Calculated properties

| crystal | symmetry | case | functional | remark | specific surface energy [J m-2] |
|---|---|---|---|---|---|
| NiAl | R-3m | (10-10) surface, 6.2 Å film | PET-OMat-S (machine-learned potential) | - | 1.34 |
| Sn2CuAu | P-3m1 | (10-10) facet, d_slab = 11.0 Å | DFT (PBE) | doubtful: it includes the strain energy of another functional's geometry | 0.67 |
| ordered Al0.5Ga0.5N | P-4m2 | (100) facet, d_slab = 11.0 Å | PBE+D3(BJ) | doubtful: it includes the strain energy of another functional's geometry | 2.44 |
| ZrHf2C3 | P-3m1 | (10-10) facet, d_slab = 8.6 Å | optB88-vdW | doubtful: it includes the strain energy of another functional's geometry | 4.11 |
| Al3Cu4 | R-3m | (11-20) facet, d_slab = 4.0 Å | DFT (PBEsol) | - | 1.43 |
| beta-SbO2 | C2/c | (001) facet, d_slab = 9.1 Å | SevenNet-l3i5 (machine-learned potential) | - | 0.92 |
| Heusler InCu2Sc | - | (110) facet, d_slab = 6.8 Å | PET-OMat-S (machine-learned potential) | - | 1.26 |
| Th3Si2 | P4/mbm | (101) facet, d_slab = 3.6 Å | DFT (PBEsol) | - | 1.76 |
| CoVSi | F-43m | (110) facet, d_slab = 5.7 Å | r2SCAN meta-GGA | - | 2.95 |
| MgYTl | P-62m | (10-10) surface, 13.1 Å film | r2SCAN meta-GGA | doubtful: it includes the strain energy of another functional's geometry | 1.27 |
| ordered Ga0.5Al0.5P | R3m | (11-20) facet, d_slab = 7.8 Å | PET-OMat-S (machine-learned potential) | - | 0.82 |
| D019 Co3Nb | - | (0001) facet, d_slab = 4.1 Å | DFT (PBE) | - | 2.53 |
| φ-In2Ag | I4/mcm | (101) facet, d_slab = 8.9 Å | PET-MAD-S 1.6 (machine-learned potential) | - | 0.55 |
| VNbCN | P3m1 | (11-20) surface, 4.4 Å film | DFT (PBE) | - | 2.61 |
| Fe2LaSi2 | I4/mmm | (100) facet, d_slab = 4.1 Å | DFT-LDA | doubtful | 2.22 |
| Ta2O5 | Cmmm | (010) facet, d_slab = 6.6 Å | PET-MAD-S 1.6 (machine-learned potential) | - | 0.79 |